Task: estimate the r2SCAN+rVV10 result for a parallel bilayer of CdI2-type ZnBr2 on SnSe2, strained to a common lattice, AbC AbC stacked (stacking order: bottom → top, anions: uppercase, in-plane lattices: strained to match) (remark: not checked against measurements; rough, as the fitted sliding curve is poor).
Answer: rigid-layer shear mode frequency 13.8 cm-1

Task: estimate the DFT (PBEsol) result for sulfur diffusing interstitially in bromellite (beryllium oxide) (path: the lowest for long-range travel along one line, charge +2) (remark: a rival form or path lies close; not checked against measurements).
Answer: lowest principal value of the elastic dipole difference, saddle point minus orientation-averaged ground state (positive = expansive) -4.3 eV, intermediate principal value of the saddle-point elastic dipole tensor relative to the orientation-averaged ground state (positive = expansive) 2.5 eV and maximum eigenvalue of the elastic dipole difference P_saddle − ⟨P_gs⟩, with ⟨ ⟩ the average over orientations (positive = expansive) 9.2 eV

Task: estimate the r2SCAN+rVV10//rev-vdW-DF2 result for cleavage of SiH2Cl2* into SiHCl2* and H* on CoSi(100) with Co/Si termination and 1.9 preadsorbed Cp per nm² (1.56 nm² of surface per periodic cell) (remark: the same calculation in rev-vdW-DF2 missed its lab check on clean surfaces' barriers; the slab's lower magnetic state isn't used; the clean surface's value is doubtful; the clean surface's cell may differ in width).
Answer: coverage-induced shift of the transition-state energy from its clean-surface value, both relative to the gas phase -0.24 eV

Task: estimate the r2SCAN meta-GGA result for Mg diffusion in bulk fcc Rh (remark: this method missed its lab check).
Answer: relative energy of substitutional Mg, referenced to the most stable Mg state there 0.00 eV and substitutional magnesium–rhodium vacancy pair energy relative to the most stable magnesium state there 1.74 eV